Calculated properties

rock-salt magnesium oxide, N–vacancy defect pair (NO–VO) / DFT-HSE06 (remark: N_O–v_O(+5) may not be converged; shallow levels aren't counted) / maximum stable defect charge q 5 e
kyawthuite (bismuth antimonate) (space group No. 15), Bi vacancy defect (VBi) / r2SCAN with HSE06 band edges (remark: further charges may be stable) / (-1/-3) defect level above the top of the valence band 1.66 eV / (-1/-3) defect level below the bottom of the conduction band 2.63 eV
Sr3O(CO4) (space group No. 140), O vacancy defect (VO), at fractional coordinates (0.12, 0.62, 0.33), position 16l / r2SCAN with HSE06 band edges (remark: further charges may be stable) / (+2/0) defect level above the top of the valence band 3.28 eV / (+2/0) defect level below the bottom of the conduction band 3.30 eV / (0/-1) defect level above the top of the valence band 5.77 eV / (0/-1) defect level below the bottom of the conduction band 0.81 eV
EuCl2 (space group Pnma), (100) surface, ending in Cl over Cl, from the bulk band edges / DFT-HSE06 / CBM depth below vacuum 3.09 eV